Simulation summary

Calculations on the ligand transfer F* + Hhfac → hfac* + HF, which hands hfac to a top Zn atom (originally bonded to 4 F and 1 O) on fluorinated wurtzite ZnO(10-10), with 11.9 F per nm² (1.34 nm² cell) with r2SCAN+rVV10 (remark: the surface is metastable, as it has a lower form) yield a ZPE correction to the adsorption energy before reaction of 0.01 eV and a zero-point energy correction to the reaction energy, from separated reactants to separated products of -0.11 eV.
Calculations on the etch step *Al + *OH + HBr(g) → *Al-Br + H2O(g) (HBr turning OH into H2O) on OH-terminated a-Al2O3, 7.2 OH/nm² (surface unit cell of 1.11 nm²) with r2SCAN+rVV10 (remark: one patch of a glass that a learned potential made; the surface is metastable, as it has a lower form) yield a ZPE correction to the adsorption energy before reaction of 0.05 eV.
Calculations on the reaction SiH3Cl(g) → SiH3* + Cl* (dissociative adsorption; the two halves go to facing atoms of two dimer rows) at whichever two nearby dimer atoms give the lowest path (bare Si and bare Si) on clean Si(001)-2×1 (2.36 nm² cell) with r2SCAN+rVV10 yield a ZPE correction to the adsorption energy of the unreacted adsorbed state of 0.03 eV.
Calculations on the reaction Ge2H6(g) → GeH3* + GeH3* (dissociative adsorption; GeH3 goes to the Si atom and GeH3 to the Sn atom) at the two atoms of one dimer (bare Si and bare Sn) on 2×1-reconstructed Si(001), otherwise H-terminated (surface cell area 2.36 nm²) with r2SCAN+rVV10 yield a ZPE correction to the adsorption energy of the unreacted adsorbed state of 0.02 eV and a ΔZPE of reaction (separated reactants → product) of 0.02 eV.
With r2SCAN+rVV10, we obtain for the etch step (*O)3Si(NH2) + HCl(g) → (*O)3SiCl + NH3(g) (HCl replacing NH2) on (101)-oriented α-cristobalite SiO2 with 4.9 single surface silanol groups per square nanometer (1.63 nm² supercell) (remark: a lower adsorbed state, with the proton already passed, may exist) a zero-point energy correction to the adsorption energy prior to reaction of 0.06 eV.
Calculations on the reaction HfCl4 → HfCl3* + Cl* (dissociative adsorption) on bare AlN(10-10) (0.93 nm² cell) with r2SCAN+rVV10 yield a ZPE correction to the adsorption energy of the unreacted adsorbed state of 0.03 eV.
Calculations on the reaction O-H* + ZrCp(NMe2)3 → O-Zr(C5H5)(NMe2)2* + HNMe2 (first ligand exchange) on hydroxylated monoclinic HfO2(001), with 7.6 bridging OH per nm² (1.06 nm² cell) with r2SCAN+rVV10 yield a ZPE correction to the adsorption energy of the unreacted adsorbed state of 0.08 eV and a zero-point energy correction to the reaction energy from the separated reactants to the separated products of 0.02 eV.
Calculations on the reaction SbH3(g) → SbH2* + H* (dissociative adsorption; SbH2 goes to the Ge atom and H to the Si atom) at neighbouring atoms of two dimers in one row (bare Si and bare Ge) on clean Si(001)-(2×1) surface (surface cell area 2.36 nm²) with r2SCAN+rVV10 (remark: the adsorbed state is at another site) yield a ZPE correction to the adsorption energy of the unreacted adsorbed state of 0.06 eV.
With r2SCAN+rVV10, we obtain for the ligand transfer F* + HBr → Br* + HF, which hands Br to a top Zr atom (originally bonded to 5 F and 3 O) on fluorinated (-111)-oriented slab of monoclinic ZrO2 with 18.0 × 10¹⁴ fluorine atoms per cm² (surface unit cell of 1.33 nm²) (remark: the starting site has a lower form; the surface is metastable, as it has a lower form) a ZPE correction to the adsorption energy before reaction of 0.04 eV.
Calculations on the reaction GeH4(g) + H* → GeH3* + H2(g) (exchange with a surface group; the molecule's Ge atom gives one of its own H atoms to the leaving group, and takes the surface's) at a surface Si atom on H-covered Si(001)-2×1, with one P atom just under the site (2.36 nm² cell) with r2SCAN+rVV10 yield a ZPE correction to the adsorption energy of the unreacted adsorbed state of 0.03 eV.
With r2SCAN+rVV10, we obtain for the reaction SiHCl(g) → SiHCl* (addition to dangling bonds; the Si atom bridges the two sites) at two neighbouring top atoms (bare C and bare C) on 4H-polytype SiC(000-1) otherwise covered by H (surface cell area 0.98 nm²) (remark: one of the step's bonds has already formed) a ZPE correction to the adsorption energy of the unreacted adsorbed state of 0.09 eV.
Calculations on the reaction NH3(g) + CH3* → NH2* + CH4(g) (exchange with a surface group; the molecule's H atom bonds to the surface group's C atom, and the rest of the molecule stays on the surface) at a surface Ga atom on otherwise clean GaN(11-20) surface (adjacent N-H group, surface supercell of 1.14 nm²) with r2SCAN+rVV10 yield a ZPE correction to the adsorption energy of the unreacted adsorbed state of 0.14 eV and a zero-point energy correction to the reaction energy from the separated reactants to the separated products of -0.01 eV.
Calculations on the reaction SiH2Cl2(g) → SiH2Cl* + Cl* (dissociative adsorption; the two halves go to facing atoms of two dimer rows) at whichever two nearby dimer atoms give the lowest path (bare Ge and bare Ge) on clean Ge(001)-2×1 with −3.0% in-plane biaxial strain (surface cell area 2.41 nm²) with r2SCAN+rVV10 yield a ZPE correction to the adsorption energy of the unreacted adsorbed state of 0.01 eV and a ΔZPE of reaction (separated reactants → product) of 0.01 eV.
With r2SCAN+rVV10, we obtain for the reaction O-SiHCl2* + H2O → O-SiHCl(OH)* + HCl (co-reactant's ligand exchange; following O-H* + SiHCl3 → O-SiHCl2* + HCl; the grafted Si is bonded to one O of the surface) on OH-covered a-InGaZnO4 with 6.9 OH nm⁻² (surface cell area 1.16 nm²) (remark: one patch of a glass that a learned potential made) a ZPE correction to the adsorption energy of the unreacted adsorbed state of 0.13 eV and a zero-point energy correction to the reaction energy from the separated reactants to the separated products of -0.05 eV.
Calculations on the etch step (*N)SiF3 + NH3(g) → *NH + SiF3(NH2)(g) (NH3 breaking the last Si-N back bond; once the site has reacted with 2 HF) on Si3N4(0001) (β phase) covered by NH2 at 6.0 per nm² and NH at 6.0 per nm² (surface unit cell of 1.50 nm²) with r2SCAN+rVV10 yield a ZPE correction to the adsorption energy before reaction of 0.09 eV and a zero-point energy correction to the reaction energy, from separated reactants to separated products of 0.03 eV.
Calculations on the ligand transfer O* + CCl4 → O-CCl3* + Cl*, which hands Cl to a top Sn atom (originally bonded to 5 O) on uncovered (110) surface of SnO2 in the rutile structure (surface unit cell of 1.29 nm²) with r2SCAN+rVV10 (remark: sensitive to the slab's thickness) yield a ZPE correction to the adsorption energy before reaction of 0.02 eV.